Computed values

HfZrO₄ (hafnium zirconium oxide) in #7, nearest-neighbor Hᵢ–F_{O} pair, polar orthorhombic phase, Hf and Zr in alternate (001) planes, charge -2, at a 3-fold site of O, C1 symmetry / HSE06 at r2SCAN's lattice / bond length H-Zr (the shortest at the defect, 96-site cell, one k-point) 1.917 Å / bond length F-Hf (at the defect, 96-site cell, one k-point) 2.182 Å
m-ZrO₂, nearest-neighbor Hᵢ–V_{O} pair, charge -1, at a 4-fold site of O, C1 symmetry / DFT-r2SCAN (remark: the structure may be metastable in r2SCAN) / bond length H-Zr (the shortest at the defect, 72-site cell, one k-point) 1.990 Å / net spin moment 0 μB
zircon-type ZrSiO₄, nearest-neighbor Hᵢ–V_{O} pair, charge -1, C1 symmetry / RPBE at r2SCAN's lattice / bond length H-Zr (the shortest at the defect) 1.942 Å